## gas-phase formation of Sn(C2H5)Cl and Al(C2H5)2Cl from SnCl2 and Al(C2H5)3 via ligand exchange
ωB97X-D3(BJ) results
r(Sn–C) for the bond formed in the first product: 2.17 Å
Mayer bond order of the new Sn-C bond in the first product: 1.01
partial atomic charge (Hirshfeld) on Sn in product 1: 0.41 e
length of the new aluminum–chlorine bond in the second reaction product: 2.11 Å
Al-Cl Mayer BO (bond formed, product 2): 1.14
Hirshfeld charge of the aluminum atom in the second product: 0.56 e